| formula | symmetry | system | theory | remark | result |
|---|---|---|---|---|---|
| Ge–Si bond cleavage in GeH₂(SiH₃)-SiH₃ (a cluster model of SiGe) by NH₃ in aqueous solution | - | direct reaction in 1 M etchant without forming an adduct, 3 extra explicit solvent waters | PBE0-D3(BJ)/SMD//B3LYP-D4 | this method missed its lab check; no saddle was found, so a constrained structure stands in for it | free energy of TS1 (forming Ge-N, breaking Ge-Si) relative to isolated reactants at 25 °C 168.1 kJ mol⁻¹ |
| one H2 molecule on free-standing monolayer h-BN with a single B vacancy | - | physisorbed configuration | RPBE-D3(0) on r2SCAN+rVV10 geometries | the molecule can also react with the sheet | total magnetization 1 μB; size of the largest atomic moment that opposes the main one (in its PAW sphere) 0.42 μB; size of the largest atomic moment (in its PAW sphere) 0.53 μB |
| fluorinated α-Al₂O₃(0001) with 10.2 F/nm² | - | reaction Al* + 3 F* + 3 H2(g) → Al vacancy + AlH3(g) + 3 HF(g) at a top Al atom (originally bonded to 3 F and 3 O), for a reconstructed variant of the surface, lateral cell area 1.37 nm² | RPBE//r2SCAN+rVV10 | r2SCAN+rVV10 missed its lab check on which materials etch; the starting site has a lower form; the surface has many rebuilt forms, and lower ones may exist | ΔE_overall per atom removed 7.64 eV |
| H scission step AlH₂(N(CH₃)₂)* → AlH(N(CH₃)₂)* + H* on the (110) facet of W | - | - | r2SCAN+rVV10//rev-vdW-DF2 | the same calculation in rev-vdW-DF2 missed its lab check | activation barrier relative to the adsorbed reactant 0.04 eV; TS energy vs. gas-phase reactant -3.93 eV |
| gaseous Nb(NtBu)F2 | - | name: (tert-butylimido)difluoroniobium | ωB97X-D3(BJ) | - | Hirshfeld charge of the niobium atom 0.83 e; total Hirshfeld charge of the NC(CH₃)₃ imido fragment -0.23 e; Hirshfeld (stockholder) charge of each F atom -0.30 e; Hirshfeld atomic spin population of niobium 0.99; Hirshfeld spin population summed over the atoms of the tert-butylimido (NtBu) ligand -0.01; Hirshfeld spin population per F atom 0.01 |
| polar orthorhombic (Pca21) ZrO2 with La on 6.25% of the cation sites and W on 3.12% of the cation sites | - | stress-free, one quasi-random Zr29La2WO64 cell | DFT (r2SCAN) | not checked against measurements | mean optical dielectric constant 5.02 |
| beta-silicon nitride | #176 | germanium-vacancy pair (GeSi–VSi), charge -1, spin 1/2, about C1 symmetry, nucleus: Si with 4 N at 1.69 to 1.75 Å, 1.69 Å from the atom with the most spin | hybrid DFT (HSE06) | the isotropic part lacks core polarization | weakest principal silicon-29 hyperfine coupling 24.2 MHz; median-magnitude eigenvalue of A(²⁹Si) 28.2 MHz; largest-magnitude principal component of A(²⁹Si) 29.7 MHz |
| bare Mo(110) | - | reaction SiH3(NiPr2) → SiH3* + NiPr2* (dissociative adsorption), 1.12 nm² cell | r2SCAN+rVV10 | - | Bader charge of the reacting Si atom at the transition state 1.32 e; Bader charge of the reacting N atom at the transition state -1.12 e |
| SiMe3(NMe2) adsorbed on bare Si(100), with buckled dimers (p(2×2)) | - | adsorbed without dissociation, 0.85/nm² | RPA@PBEsol//r2SCAN+rVV10 | not checked against measurements | energy of adsorption, negative when adsorption is favorable -1.49 eV |
| (001)Si/SiO₂ structure (model no. 2) | - | Si atom (bonded to 1 O at 1.66 Å, 1 N at 1.70 Å and 2 Si at 2.35 to 2.37 Å; bonded to the added N; 2.7 Å into the Si from the interface) at a regular Si-Si bond with added NH (charge 0; 1.4 Å into the Si from the interface) in a stack | HSE06 ΔSCF | atoms' shifts narrowly missed their lab check; one small model of the interface; the frozen core made Si's shifts 12% too large in test molecules | ΔBE (Si 2p, same atom, with defect minus without) 0.30 eV |
| V_Al–O_N at the 180° (21-30) DW in w-AlN | - | IDB* with kinks 2.5 u.c. apart, migration step = shift of the existing kinks, q = -2, r1 = (0.333, 0.667, 0), r2 = (-0.333, 0.333, 0) (fractional, nonpolar parent cell), A_wall = 82 Å² per defect | LDA on r2SCAN+rVV10 geometries | not checked against measurements | ΔE‡ for motion of the undefected domain wall, same area of wall 0.976 eV |
| H atom elimination from RuHCl upon gas-phase electron capture to leave the RuCl⁻ anion | - | - | B2GP-PLYP-D3(BJ)//ωB97X-D3(BJ) | not checked against measurements; a ground state's spin is unsure | 0 K thermochemical limit for the reaction 0.90 eV |
| HCl adsorbed on zinc-blende ZnS(110), with one H2S for each top Zn, a third of them split into SH and H | - | coverage 0.82 per nm², reacted: split into Cl (on Zn) and H (on S), 1 Cl-H bond opened | r2SCAN+rVV10 | not checked against measurements; the surface is metastable, as it has a lower form; other products may be lower | energy of reactive adsorption from the gas phase, negative for exothermic adsorption -0.56 eV |
| hydrolytic cleavage of the germanium–silicon bond of the SiGe model compound GeH₂(OH)-SiH₃ by H2O in an aqueous medium | - | direct pathway with no adduct intermediate, in pure water, 3 extra water molecules treated explicitly | DLPNO-CCSD(T)/CBS//B3LYP-D4 plus ωB97M-V/SMD solvation | this method missed its lab check; the change with temperature is unreliable; ωB97M-V's barriers for Ge and SiGe are far above those from measured etch rates | common logarithm of the transition-state theory (TST) rate per bond per second in pure water at 80 °C -15.3; common logarithm of the transition-state theory (TST) rate per bond per second in pure water at 160 °C -11.5 |
| a 5-layer stack of WS2 in AbA CaC AbA BcB CaC stacking | - | sites lettered from the bottom, anions in capitals | r2SCAN+rVV10 | - | vertical distance between the adjacent surface atomic planes of layers 1 and 2, counted from the bottom 3.131 angstrom; vertical distance between the adjacent surface atomic planes of layers 2 and 3, counted from the bottom 3.120 angstrom; vertical distance between the adjacent surface atomic planes of layers 3 and 4, counted from the bottom 3.119 angstrom; vertical distance between the adjacent surface atomic planes of layers 4 and 5, counted from the bottom 3.129 angstrom |
| Ge(100)-(2×1):H with one H per dimer atom | - | reaction Ge-H* + SiH2Cl2 → Ge-SiH2Cl* + HCl, A = 1.28 nm², P = 10 Pa | transition-state theory on optB88-vdW//r2SCAN+rVV10 | r2SCAN+rVV10 missed its lab check on sticking probabilities; with estimated vibrations | log10 of the site-normalized net reaction rate in s⁻¹ at 150 °C, with competing channels neglected -13.7; log10 of the site-normalized net reaction rate in s⁻¹ at 250 °C, with competing channels neglected -11.0; log10 of the site-normalized net reaction rate in s⁻¹ at 350 °C, with competing channels neglected -9.1; log10 of the site-normalized net reaction rate in s⁻¹ at 450 °C, with competing channels neglected -7.7 |